Simulation summary

Formula  Symmetry  Functional  Maximum ρλ over the transport axes [×10⁻¹⁶ Ω m²]
Ni5Si3  P63/mcm  DFT-r2SCAN  22.0
orthorhombic Al6Ga2Co  No. 71  DFT-r2SCAN  23.2